Relaxed structures from a DFT study of the reaction O-AlBr2* + NH3 → O-AlBr(NH2)* + HBr (co-reactant's ligand exchange; following O-H* + AlBr3 → O-AlBr2* + HBr; the grafted Al is bonded to one O and one OH of the surface) on α-cristobalite SiO2(101) with 4.9 single silanols per nm²

They can include metastable forms, forms that only their symmetry keeps from distorting, and reference structures, such as a clean host or a free molecule. Many lattices were held, and may come from another functional. Learned potentials proposed many of the starting structures, and made any amorphous part.

A slab (1 Al, 1 Br, 17 H, 1 N, 64 O and 32 Si atoms), relaxed in r2SCAN+rVV10 with the first 40 atoms held:
116
Lattice="12.8567 0 0 -2.0524 12.6918 0 0 0 25" pbc="T T F"
H 7.08 2.814 6
H 3.353 5.987 6
H -0.375 9.16 6
H 8.755 12.333 6
H 1.73 0.184 6.474
H 10.859 3.357 6.474
H 7.132 6.53 6.474
H 3.405 9.703 6.474
O 5.86 1.102 7.332
O 2.133 4.275 7.332
O 11.262 7.448 7.332
O 7.535 10.621 7.332
Si 6.589 2.542 7.355
Si 2.862 5.715 7.355
Si -0.866 8.888 7.355
Si 8.264 12.061 7.355
Si 2.254 0.294 7.843
O 9.266 0.518 7.774
Si 11.383 3.467 7.843
O 5.539 3.691 7.774
Si 7.656 6.64 7.843
O 1.812 6.864 7.774
Si 3.929 9.813 7.843
O 10.942 10.037 7.774
O 0 2.816 7.898
O 9.129 5.989 7.898
O 5.402 9.162 7.898
O 1.675 12.335 7.898
Si 5.232 0.017 8.345
O 2.383 1.84 8.29
Si 1.505 3.19 8.345
O 11.512 5.013 8.29
Si 10.634 6.363 8.345
O 7.785 8.186 8.29
Si 6.907 9.536 8.345
O 4.058 11.358 8.29
O 7.806 2.577 8.414
O 4.078 5.75 8.414
O 0.351 8.923 8.414
O 9.48 12.096 8.414
Si 1.645 8.062 8.846
Si 9.108 1.72 8.853
O 10.408 2.675 8.868
Si 5.377 4.895 8.858
O 6.682 5.848 8.865
O 2.954 9.015 8.869
Si 10.784 11.237 8.853
O -0.774 12.198 8.864
O 5.244 0.669 9.822
O 1.536 3.837 9.82
O 10.639 7.007 9.824
O 6.939 10.162 9.835
O 1.401 7.447 10.316
O 10.617 10.65 10.346
O 8.932 1.143 10.36
O 5.182 4.354 10.368
O 0.06 2.184 11.222
O 1.744 11.686 11.222
Si 4.544 0.424 11.253
Si 0.859 3.594 11.259
O 9.199 5.352 11.261
Si 9.984 6.772 11.277
O 5.507 8.478 11.254
Si 6.305 9.883 11.287
O 3.555 1.635 11.622
O -0.161 4.803 11.582
O 8.971 7.981 11.627
O 5.264 11.092 11.623
Si 1.91 7.66 11.834
Si 9.424 1.37 11.889
Si 5.646 4.542 11.912
Si -1.747 10.882 11.876
O 3.379 7.007 12.009
O 7.122 3.928 12.131
O -0.286 10.255 12.14
O 10.887 0.763 12.168
O 2.08 9.226 12.165
O -1.629 12.456 12.211
O 9.494 2.929 12.276
O 5.746 0.435 12.363
Si 12.448 1.134 12.373
O 2.006 3.606 12.395
Si 8.664 4.313 12.391
O 5.751 6.098 12.354
O 11.156 6.787 12.388
Si 4.885 7.463 12.358
O 7.44 9.922 12.431
Si 1.274 10.617 12.369
Si 5.03 12.296 12.65
Si -0.391 5.912 12.745
O 8.359 0.555 12.83
Si 3.322 2.747 12.797
O 4.608 3.736 12.849
O 0.886 6.905 12.833
Si 8.805 9.103 12.794
O 10.035 10.145 12.827
O -0.145 1.8 13.835
O 5.01 8.286 13.759
O 1.648 11.229 13.791
O 8.84 4.977 13.864
O 4.609 11.578 14.133
H 0.772 1.761 14.152
O 2.983 2.067 14.21
H 9.746 5.078 14.188
O -0.739 5.183 14.156
H -0.359 4.311 14.318
H 8.272 7.588 14.349
O 8.712 8.439 14.262
H 5.096 10.769 14.373
H 4.402 8.127 14.492
H 3.665 1.498 14.703
Al 2.866 11.565 14.943
N 4.715 0.539 15.648
H 5.56 1.074 15.823
Br 3.241 9.771 16.338
H 4.186 0.578 16.515

A slab (1 Al, 1 Br, 17 H, 1 N, 64 O and 32 Si atoms), relaxed in r2SCAN+rVV10 with the first 40 atoms held:
116
Lattice="12.8567 0 0 -2.0524 12.6918 0 0 0 25" pbc="T T F"
H 7.08 2.814 6
H 3.353 5.987 6
H -0.375 9.16 6
H 8.755 12.333 6
H 1.73 0.184 6.474
H 10.859 3.357 6.474
H 7.132 6.53 6.474
H 3.405 9.703 6.474
O 5.86 1.102 7.332
O 2.133 4.275 7.332
O 11.262 7.448 7.332
O 7.535 10.621 7.332
Si 6.589 2.542 7.355
Si 2.862 5.715 7.355
Si -0.866 8.888 7.355
Si 8.264 12.061 7.355
Si 2.254 0.294 7.843
O 9.266 0.518 7.774
Si 11.383 3.467 7.843
O 5.539 3.691 7.774
Si 7.656 6.64 7.843
O 1.812 6.864 7.774
Si 3.929 9.813 7.843
O 10.942 10.037 7.774
O 0 2.816 7.898
O 9.129 5.989 7.898
O 5.402 9.162 7.898
O 1.675 12.335 7.898
Si 5.232 0.017 8.345
O 2.383 1.84 8.29
Si 1.505 3.19 8.345
O 11.512 5.013 8.29
Si 10.634 6.363 8.345
O 7.785 8.186 8.29
Si 6.907 9.536 8.345
O 4.058 11.358 8.29
O 7.806 2.577 8.414
O 4.078 5.75 8.414
O 0.351 8.923 8.414
O 9.48 12.096 8.414
Si 9.102 1.72 8.847
O 10.408 2.671 8.867
Si 5.379 4.892 8.856
O 6.681 5.848 8.865
Si 1.651 8.069 8.862
O 2.958 9.017 8.864
Si 10.774 11.239 8.853
O -0.773 12.187 8.868
O 5.312 0.638 9.827
O 1.539 3.783 9.848
O 10.665 7.001 9.824
O 6.929 10.179 9.823
O 8.866 1.139 10.334
O 10.509 10.692 10.349
O 5.192 4.33 10.359
O 1.457 7.55 10.383
Si 4.597 0.37 11.242
O 9.23 5.293 11.212
O 5.507 8.462 11.215
O 1.761 11.646 11.178
O 0.053 2.135 11.278
Si 0.894 3.523 11.303
Si 10 6.719 11.261
Si 6.27 9.891 11.26
O 3.592 1.597 11.521
O -0.095 4.761 11.629
O 8.963 7.908 11.609
O 5.225 11.071 11.623
Si 9.374 1.323 11.857
Si 5.656 4.51 11.902
Si 1.909 7.756 11.931
Si 11.028 10.844 11.874
O 10.834 0.665 12.029
O -0.353 10.217 11.979
O 7.144 3.925 12.135
O 3.39 7.154 12.162
O 9.511 2.88 12.264
O 5.735 6.07 12.323
O -1.707 12.394 12.34
O 5.728 0.36 12.414
Si 12.355 1.082 12.381
O 2.041 3.485 12.444
Si 8.698 4.273 12.362
O 11.157 6.728 12.39
Si 4.946 7.476 12.384
O 1.997 9.306 12.384
O 7.431 9.919 12.384
Si 1.149 10.69 12.353
Si 8.738 9.039 12.748
Si 5.024 12.219 12.741
O 8.323 0.549 12.817
Si 3.39 2.634 12.761
O 4.628 3.684 12.834
Si -0.366 5.887 12.759
O 10.016 10.024 12.838
O 0.875 6.919 12.856
O 1.227 11.497 13.728
O 12.489 1.815 13.827
O 8.94 4.969 13.82
O 5.192 8.222 13.822
O 3.271 1.785 14.11
H 9.854 4.936 14.143
H 6.106 8.189 14.146
O -0.717 5.161 14.176
O 8.365 8.322 14.165
H 4.868 10.553 14.217
O 4.815 11.52 14.211
H -0.344 4.281 14.317
H 8.722 7.438 14.317
H -0.008 1.304 14.57
Al 3.135 0.188 14.728
H 3.45 12.267 15.29
N 4.74 0.009 15.837
Br 1.357 0.03 16.184
H 5.074 0.912 16.166
H 2.538 12.119 16.658
